DFT results

one-shot HSE06 on r2SCAN+rVV10 orbitals and geometries run on vacuum-separated Hf0.5Zr0.5O2 (100) slab containing 8 cation planes and constructed from the tetragonal structure (space group P42/nmc), indexed on a 3.6 × 3.6 × 5.2 Å cell, Hf and Zr in alternate planes, 1×2 cell, bare (remark: this method missed its lab check; it may have no barrier to the lower form; only metastable; the k-mesh can miss a band edge) finished: ionization energy from the bulk VBM at the surface with the higher vacuum level = 7.82 eV, depth of the bulk valence band maximum below the lower of the two surface vacuum levels = 7.44 eV
one-shot HSE06 on r2SCAN+rVV10 orbitals and geometries run on substrate-free ZrO2 film 6 cation layers thick, cut parallel to the (010) plane of the non-polar Pbcn crystal, indexed on a 5.0 × 5.6 × 5.2 Å cell, with 2 H2O taken up on each face per 26 Å² cell (remark: not checked against measurements; the Pbcn crystal isn't quite a minimum; it may have no barrier to the lower form; sensitive to the arrangement of H; only metastable; the k-mesh can miss a band edge) finished: two-surface average ionization energy (IE) = 7.08 eV, electron affinity averaged over both surfaces = 0.94 eV, calculated E_gap (counting any surface states) = 6.1 eV
HSE06 on r2SCAN+rVV10 geometries run on 4-cation-layer (0001) free-standing slab of La2O3 in the hexagonal P-3m1 phase, indexed on a 3.9 × 3.9 × 6.1 Å cell, 2×2 cell, with 1 NH3 taken up on each face per 53 Å² cell (remark: this method missed its lab check; sensitive to the arrangement of H; the k-mesh can miss a band edge) finished: ionization energy from the bulk VBM averaged over both surfaces = 5.19 eV